Within LAK on r2SCAN geometries, an O atom (bonded to 2 In, 1 Ga and 1 Zn at 1.85 to 2.47 Å) in InGaZnO4 (amorphous, low density, 5.53 g/cm³) (defect-free, quenched sample 3) (remark: such values missed their lab check; a learned potential made the glass) is found to have a C_Q (e²qQ/h) of ¹⁷O of 4.82 MHz.